Simulation summary

| Compound | Symmetry | Case | Functional | Remark | Result |
|---|---|---|---|---|---|
| Nb6Mo5Al(001) slab | Immm | 20.3 Å thin film | r2SCAN+SOC | - | density of states within about 0.2 eV of the Fermi level 0.722 states/eV per atom |
| Nb2Cr3Mo | R-3m | - | HSE12s | - | theoretical band gap 0.00 eV |
| Ta5VSn2 | P-4m2 | antimony incorporated on the tin sublattice, substitution level 1/8 | r2SCAN+SOC | - | density of states within about 0.4 eV of the Fermi level 0.972 states/eV per atom |
| NaCoNi2O6 | C2/m | - | HSE12s | - | theoretical band gap 3.49 eV |
| Mo2SSeTe2 | Cm | - | rVV10 | - | formation energy -0.47 eV per atom |
| In3GaPSb3 | P1 | neutral In interstitial, 32-atom cell, from the pure elements | r2SCAN+D3(BJ) | doubtful | formation energy 2.08 eV |
| FeNi3B2 | Fmm2 | - | GGA-PBEsol | - | density 8.171 g/cm³; mean distance to the nearest neighbour 2.111 Å; lattice constant a 4.175 Å; lattice constant b 7.050 Å; lattice constant c 7.002 Å; mean distance from Fe to its 15 nearest neighbours 2.451 Å |
| L10 FeNi(110) slab | - | 5.2 Å thin film | GGA-PBEsol | - | surface energy 2.74 J/m² |
| Mo3SnS6Se2 | P3m1 | neutral sulfur vacancy (site 6 of 6), relative to the pure elements, supercell of 36 atoms | HSE | doubtful: it includes the strain energy of another functional's geometry | formation energy 3.38 eV |
| CaMgCu | P21/c | Sn substituting for Mg, 1 in 8 | WC | - | density of states within about 0.4 eV of the Fermi level 0.544 states/eV per atom |
| SnGe11 | C222 | neutral germanium vacancy (site 5 of 5), supercell of 24 atoms, under tin-rich conditions | LDA | - | formation energy 2.43 eV |
| ordered AlAs0.5Sb0.5 | Cm | neutral aluminum vacancy (next to 2 Al, 4 As and 2 Sb), supercell of 32 atoms | HSE | - | density of states within about 0.4 eV of the Fermi level 0.298 states/eV per atom |